Task: estimate the r2SCAN+rVV10 result for interstitial Ti (Ti_{i}) in orthorhombic germanium(II) selenide (remark: this charge state isn't settled).
Answer: distance from the Ti atom to its nearest neighbour, Se (charge +4) 2.42 Å, distance from the Ti atom to its nearest neighbour, Se (charge +3) 2.52 Å, distance from the Ti atom to its nearest neighbour, Se (charge +2) 2.40 Å, distance from the Ti atom to its nearest neighbour, Se (charge +1) 2.50 Å and distance from the Ti atom to its nearest neighbour, Se (charge -1) 2.49 Å

Task: estimate the transition-state theory on HSE06-D3(BJ)//r2SCAN+rVV10 result for the reaction C6H15OSi* + H* → C6H16OSi at a full inhibitor layer of butyl(dimethylamino)dimethylsilane (bound by SiMe2(nBu)(NMe2) + H* → SiC6H15* + C2H7N; 2.1 per nm²) on amorphous SiO2 surface bearing 4.1 OH groups per nm² (1.45 nm² cell) (remark: r2SCAN+rVV10 missed its lab check on layers' densities and losses; one patch of a glass that a learned potential made; the slab has a lower form; with estimated vibrations).
Answer: Arrhenius activation energy of desorption of the gaseous product (250 °C) 0.94 eV and log10 of the rate constant of desorption of the gaseous product in s⁻¹ (250 °C) 8.9

Q: What does HSE06 on r2SCAN geometries give for an Co atom dissolved interstitially in amorphous Si3N4 (charge +1, Fermi level at mid-gap, mean over cells' lowest sites) (remark: not checked against measurements; a learned potential made the glass; the guest binds to a flaw of the glass in some cells)?
A: The solution energy (against a free Co atom) is -2.57 eV.

Task: estimate the ωB97M-V/SMD//B3LYP-D4 result for the second transition state in the aqueous cleavage of the Si-Cl bond of Si(OSiH3)2(OH)-Cl (a cluster model of SiO2 with leftover Cl) by HF (3 further explicit waters, etchant at 1 mol/L, associative path; at this point: Si-Cl breaks).
Answer: Si-Cl Wiberg bond order (bond to the leaving group) 0.33, intrinsic atomic orbital charge on the central Si 1.88 e and intrinsic atomic orbital charge on the leaving Cl -0.67 e

Q: What does DFT (PBEsol) give for YPdGa in Pnma, no. 62 (r2SCAN structure, axes b < a < c)?
A: The ballistic conductance per area (across the (111) plane) is 0.514 ×10¹⁵ S/m².

Task: estimate the optB88-vdW//rev-vdW-DF2 result for the reaction SiBr3CH3* → SiBr2CH3* + Br* on Si-terminated C49-TiSi2(021) (axes a < c < b) (remark: the same calculation in rev-vdW-DF2 missed its lab check).
Answer: activation barrier from the adsorbed reactant 0.52 eV and energy of the transition state relative to the gas-phase reactant -0.05 eV

Q: What does PBEsol on HSE06 geometries give for a substitutional Co impurity at the Ga site (CoGa) in monoclinic gallia (charge +1, spin 1/2, on the Ga site with 6 O at a mean 2.00 Å, about Cs symmetry, nucleus: Ga with 4 O at 1.83 to 1.91 Å, 3.4 Å from the atom with the most spin, mean of 2 alike) (remark: the isotropic part lacks core polarization)?
A: The isotropic ⁶⁹Ga hyperfine coupling a is -0.48 MHz and the axial ⁶⁹Ga hyperfine coupling b (A∥ = a + 2b) is 0.50 MHz.

Q: What does DFT (r2SCAN) give for a C monovacancy neighboring a substitutional B impurity at the Si site (VC–BSi) in 4H-carborundum (in its lowest form at each charge) (remark: not checked against measurements)?
A: The lowest principal value of the elastic dipole (positive if it expands the crystal) (charge +1, Fermi level at the valence band top) is -13.4 eV, the middle principal value of the elastic dipole (positive if it expands the crystal) (charge +1, Fermi level at the valence band top) is -13.4 eV and the highest principal value of the elastic dipole (positive if it expands the crystal) (charge +1, Fermi level at the valence band top) is 0.0 eV.

Task: estimate the DFT (r2SCAN) result for an O atom (bonded to 3 In and 1 Zn; 3.75 Å from the defect) at interstitial H (charge -1; as a hydroxyl; nearest metals Zn at 2.3 Å, Zn at 2.6 Å, In at 2.9 Å, In at 3.0 Å and In at 3.3 Å) in InGaZnO4 (amorphous, low density, 5.24 g/cm³) (remark: such values missed their lab check; a learned potential made the glass; metals trap two of the electrons, and in HSE06 such forms are almost never as stable as charge +1).
Answer: quadrupole coupling C_Q of ¹⁷O 2.66 MHz and field-gradient asymmetry η 0.77

Task: estimate the hybrid DFT (HSE06) result for an O monovacancy (VO) in monoclinic zirconium oxide (on the O site with 4 Zr neighbours at a mean 2.21 Å, net spin 1 μB at charge +1 and 0 μB at charge 0, in a metastable form at charge +1).
Answer: mass-weighted displacement ΔQ between the charge states (+1/0) 2.06 amu^½ Å and largest displacement of an atom between the charge states (+1/0) 0.10 Å

Task: estimate the rev-vdW-DF2 result for the reaction N(CH3)2* + N2H4* → HN(CH3)2* + NH2NH* on the Hf/N-terminated HfN(100) surface (remark: the program warned about an electronic state).
Answer: N-H distance in the transition state (breaking bond) 1.24 Å, N-H distance in the transition state (forming bond) 1.40 Å, magnitude of the transition state's imaginary frequency (rigid slab) 829 cm-1, net Bader charge on the adsorbate in the transition state -0.77 e and zero-point correction to the forward barrier -0.09 eV

Q: What does optB88-vdW//rev-vdW-DF2 give for NH2 adsorbed on Ru(0001) precovered with 2.0 tmm per nm² (1.02 nm² cell, tmm: trimethylenemethane) (remark: the same calculation in rev-vdW-DF2 missed its lab check on clean surfaces)?
A: The formation energy (against NH3(g) and H2(g)) is -0.64 eV and the change in adsorption energy from the clean surface (positive if weaker) is 0.10 eV.